First-principles data

Y2Pt4Ge3Sb (P-4m2) by r²SCAN -> ⟨ε2^inter⟩ (800–2500 nm) 26